Calculated properties

The V_N–Br complex in tantalum mononitride (P-6m2, hexagonal) (Br next to 6 Ta and 8 N) was studied in r²SCAN, where its shortest Br-Ta distance equals 2.39 Å, its shortest Br-N distance equals 2.93 Å and its distance of Br from the nearest ideal N site (a vacated one) equals 0.00 Å.